r2SCAN+rVV10 predicts that Si(111), H-capped at every top Si atom, with Br in place of 5.2 H per nm² (simulation cell with a 1.15 nm² cross-section parallel to the surface) (remark: from a provisional projection) has a mean ICOHP of the intact Si–Si back bonds before modification, for surface Si bonded to 1 Br of the added atoms of -5.55 eV and a mean ICOHP of remaining silicon–silicon back bonds after the modification at surface Si attached to 1 added Br of -5.53 eV. r2SCAN+rVV10 predicts that an originally pristine β-phase Si₃N₄(10-10) surface that has adsorbed 1.5 HF per square nanometer (simulation cell with a 1.32 nm² cross-section parallel to the surface) (remark: a rebuilt layer, which a real surface needn't reach; from a provisional projection) has a mean ICOHP of the intact N–Si back bonds before modification, for surface N bonded to 1 H of the added atoms of -10.63 eV and an avg. ICOHP (N–Si back bonds, intact), after modification, surface N bound to 1 added H of -8.66 eV.